DFT results

We ran HSE06 on r²SCAN geometries on an O atom (bonded to 3 Ga at 1.84 to 1.97 Å) in amorphous Ga-Zn mixed oxide with a molar Ga-to-Zn ratio of 2:1 (quenched, defect-free, sample ID 4) (remark: such values missed their lab check; a learned potential made the glass) and found that its ¹⁷O quadrupolar coupling constant C_Q is 4.83 MHz.
When an O atom (bonded to 2 Ga and 1 Zn at 1.82 to 1.99 Å) in a-InGaZnO (In:Ga:Zn = 2:3:1) (quenched, defect-free, sample ID 5) is calculated with HSE06 on r²SCAN geometries (remark: such values missed their lab check; a learned potential made the glass), the ¹⁷O quadrupolar coupling constant C_Q is 5.79 MHz.
We ran LAK on r²SCAN geometries on an O atom (bonded to 1 In and 2 Ga; 3.23 Å from the defect) at interstitial H (charge -1; as a hydroxyl; nearest metals Ga at 2.3 Å, Ga at 2.3 Å, Zn at 2.8 Å, Zn at 3.0 Å and In at 3.0 Å) in a-InGaZnO (In:Ga:Zn = 1:2:1) (remark: such values missed their lab check; a learned potential made the glass; metals trap two of the electrons, and in HSE06 such forms are almost never as stable as charge +1; includes a lasting rearrangement of the glass) and found that its ¹⁷O quadrupolar coupling constant C_Q is 4.20 MHz.
We ran LAK on r²SCAN geometries on an O atom (neighbours In at 2.11 Å (which has 6 O), In at 2.18 Å (4 O), In at 2.24 Å (5 O), In at 2.52 Å (7 O); 3.46 Å from the defect) at an O vacancy holding one H (charge -1; as H on metal; the missing O was bonded to 2 In and 2 Ga; nearest metals In at 1.6 Å, In at 2.0 Å, Ga at 2.2 Å, Ga at 3.0 Å and Ga at 3.3 Å) in amorphous In-Ga mixed oxide with a molar In-to-Ga ratio of 2:1 (remark: such values missed their lab check; a learned potential made the glass; it may ionize in a larger cell; metals trap two of the electrons, and in HSE06 such forms are almost never as stable as charge +1; includes a lasting rearrangement of the glass) and found that its ¹⁷O quadrupolar coupling constant C_Q is 1.71 MHz and its electric field gradient asymmetry parameter is 0.76.
We ran LAK on r²SCAN geometries on an O atom (bonded to 1 Ga and 3 Zn; to 1 Ga and 2 Zn without the defect; 3.16 Å from the defect) at interstitial H (charge -1; as H on metal; nearest metals Zn at 1.6 Å, Zn at 1.6 Å, Ga at 2.7 Å, Ga at 3.0 Å and Ga at 3.4 Å) in amorphous Ga-Zn mixed oxide with a molar Ga-to-Zn ratio of 1:1 (remark: such values missed their lab check; a learned potential made the glass; usually not the lowest form at this charge; includes a lasting rearrangement of the glass) and found that its ¹⁷O quadrupolar coupling constant C_Q is 3.24 MHz.
We ran r²SCAN on an O atom (of a hydroxyl; neighbours In at 2.27 Å (which has 5 O), In at 2.28 Å (5 O), In at 2.29 Å (6 O); H at 0.967 Å; 0.97 Å from the defect) at interstitial H (charge +1; as a hydroxyl; nearest metals In at 2.5 Å, Ga at 2.6 Å, In at 2.7 Å, In at 2.7 Å and In at 2.7 Å) in a-InGaZnO (In:Ga:Zn = 3:1:1) (remark: such values missed their lab check; a learned potential made the glass) and found that its ¹⁷O quadrupolar coupling constant C_Q is -6.31 MHz and its electric field gradient asymmetry parameter is 0.46.
We ran r²SCAN on an O atom (bonded to 2 In and 1 Zn; to 3 In without the defect; 2.20 Å from the defect) at an O vacancy holding one H (charge +1; as H on metal; the missing O was bonded to 1 In and 3 Zn; nearest metals In at 1.8 Å, Zn at 2.1 Å, Zn at 2.2 Å, Zn at 2.2 Å and In at 3.3 Å) in amorphous In-Zn mixed oxide with a molar In-to-Zn ratio of 1:3 (remark: such values missed their lab check; a learned potential made the glass) and found that its ¹⁷O quadrupolar coupling constant C_Q is 3.52 MHz and its electric field gradient asymmetry parameter is 0.31.
When an O atom (bonded to 2 In and 1 Zn; 3.64 Å from the defect) at an O vacancy with one H 2.3 Å away (charge -1; as H on metal; the missing O was bonded to 2 In and 1 Ga; the metals nearest to the vacant site are Ga at 1.4 Å, In at 1.8 Å, In at 2.2 Å, Ga at 3.3 Å and Zn at 3.5 Å) in a-InGaZnO₄ (cooling rate 3 K/ps) is calculated with HSE06 on r²SCAN geometries (remark: such values missed their lab check; a learned potential made the glass; metals trap two of the electrons, and in HSE06 such forms are almost never as stable as charge +1), the ¹⁷O quadrupolar coupling constant C_Q is 4.57 MHz.
We ran r²SCAN on an O atom (bonded to 1 In and 2 Ga at 1.80 to 2.15 Å) in amorphous In-Ga oxide (In:Ga = 1:2) (defect-free, quenched sample 6) (remark: such values missed their lab check; a learned potential made the glass) and found that its ¹⁷O quadrupolar coupling constant C_Q is 5.47 MHz and its electric field gradient asymmetry parameter is 0.22.
We ran HSE06 on r²SCAN geometries on an O atom (bonded to 1 In and 2 Ga; 3.68 Å from the defect) at an O vacancy (charge 0; the missing O was bonded to 3 Ga; nearest metals Ga at 1.5 Å, Ga at 2.0 Å, Ga at 2.1 Å, In at 3.5 Å and Ga at 3.7 Å) in amorphous In-Ga mixed oxide with a molar In-to-Ga ratio of 1:5 (remark: such values missed their lab check; a learned potential made the glass) and found that its ¹⁷O quadrupolar coupling constant C_Q is 5.60 MHz.
We ran HSE06 on r²SCAN geometries on an O atom (bonded to 1 In and 2 Ga; 1.57 Å from the defect) at interstitial H (charge +1; as a hydroxyl; nearest metals Ga at 2.3 Å, Ga at 2.4 Å, Ga at 2.7 Å, Ga at 2.8 Å and In at 2.9 Å) in amorphous In-Ga mixed oxide with a molar In-to-Ga ratio of 1:1 (remark: such values missed their lab check; a learned potential made the glass) and found that its ¹⁷O quadrupolar coupling constant C_Q is 3.51 MHz.
When an O atom (bonded to 2 In and 2 Zn at 1.94 to 2.24 Å) in a-InGaZnO (In:Ga:Zn = 2:1:2) (quenched, defect-free, sample ID 7) is calculated with HSE06 on r²SCAN geometries (remark: such values missed their lab check; a learned potential made the glass), the ¹⁷O quadrupolar coupling constant C_Q is 2.25 MHz.